## hexagonal barium gallium bismuth antimonide (Ba<sub>6</sub>GaBiSb) (No. 174)
HSE06 results
remark: doubtful: it includes the strain energy of another functional's geometry
E<sub>f</sub>: -0.7 eV atom⁻¹